Calculated properties

sapphire (Al2O3), vacancy–C complex (VO–CO), net spin 0 μB at charge +2 and 1 μB at charge +1, in a metastable form at charge +1 / HISS (remark: it has rearranged away from the named sites; this method missed its lab check) / (1+/2+) CTL above the VBM: 3.81 eV / (1+/2+) CTL below the CBM: 5.63 eV
HfO4Zr [P21], Ag interstitial (Ag_i), an ordered alloy / HSE06 (remark: a lower state may be missing; the carriers may be the host's own; less sure for a partly filled d or f shell; the host's gap may be too narrow; this method missed its lab check) / (2+/3+) CTL above the VBM: 0.81 eV / (2+/3+) CTL below the CBM: 4.92 eV / (1+/2+) CTL above the VBM: 1.29 eV / (1+/2+) CTL below the CBM: 4.44 eV